{"formula": "O5TiZn3", "sg": "Pca21, no. 29", "xc": "r2SCAN", "density [g/cm³]": 5.23, "energy above competing phases [meV/atom]": 24, "cohesive energy [eV/atom]": 4.77}
{"formula": "FeNi2Au", "sg": "Immm", "xc": "r2SCAN", "density [g/cm³]": 12.05, "energy above competing phases [meV/atom]": 20, "cohesive energy [eV/atom]": 4.42, "states at Fermi level [per eV per atom]": 0.50}
{"formula": "Lu3CuO5", "sg": "P31m", "xc": "r2SCAN", "density [g/cm³]": 8.58, "energy above competing phases [meV/atom]": 94, "cohesive energy [eV/atom]": 6.66}
{"formula": "MgNb2Si", "sg": "Pbcm, no. 57", "xc": "r2SCAN", "density [g/cm³]": 5.43, "energy above competing phases [meV/atom]": 82, "cohesive energy [eV/atom]": 5.22, "states at Fermi level [per eV per atom]": 0.59}